MACE-MPA-0+D3(BJ) (machine-learned potential) run on disodium peroxide (P-6m2, No. 187) finished: bulk modulus B0 = 52 GPa
MACE-MPA-0 (machine-learned potential) run on CoAgAl (I4mm, No. 107) finished: bulk modulus B0 = 119 GPa
EAM (force field) run on Zr6PtPd (I4/mmm) finished: bulk modulus B0 = 119 GPa
PET-OMat-S+D3(BJ) (machine-learned potential) run on SrAgAuSnS4 (C2, No. 5) finished: bulk modulus B0 = 37 GPa
PET-OMat-S (machine-learned potential) run on Ag2SnSTe2 (Cmc21) finished: bulk modulus B0 = 39 GPa
r²SCAN run on Sc4Co6InGa (P-3m1, No. 164) (remark: doubtful: it relaxed to a cell whose proportions differ from the given one's by over 8%) finished: bulk modulus B0 = 116 GPa
PBEsol run on NaSr3PbB3N6 (R-3m) finished: bulk modulus B0 = 80 GPa
PBEsol run on alpha-niobium hemicarbide (Pnma, No. 62) finished: bulk modulus B0 = 240 GPa
PBEsol run on NiRh3Al8 (Pm-3m, No. 221) finished: bulk modulus B0 = 130 GPa
PBEsol run on Mg6MnGa2 (P-62m, No. 189) (remark: not the ground state) finished: bulk modulus B0 = 46 GPa
PBEsol run on Zr4AsN3 (Pm-3m) finished: bulk modulus B0 = 204 GPa
MACE-MPA-0 (machine-learned potential) run on InGa4BP6 (Cm, No. 8) finished: bulk modulus B0 = 77 GPa